DD-PBE0 on HSE06 geometries gives Hf on Ga's site in zinc-blende GaP in F-43m (charge -1, spin 1, about C3v symmetry, nucleus: P with 3 Ga at 2.34 Å and 1 Hf at 2.49 Å, 2.49 Å from the atom with the most spin) (remark: the isotropic part lacks core polarization) an isotropic ³¹P hyperfine coupling a of -32.8 MHz and an axial ³¹P hyperfine coupling b (A∥ = a + 2b) of -0.60 MHz.
DD-PBE0 on HSE06 geometries predicts that O on P's site next to O on P's site in zinc-blende InP in F-43m (charge +1, spin 1/2, about Cs symmetry, nucleus: P with 4 In at 2.55 to 2.62 Å, 2.62 Å from the atom with the most spin, mean of 2 alike) (remark: this charge is never the stable one; the isotropic part lacks core polarization) has an isotropic ³¹P hyperfine coupling a of 143 MHz and an axial ³¹P hyperfine coupling b (A∥ = a + 2b) of 36.4 MHz.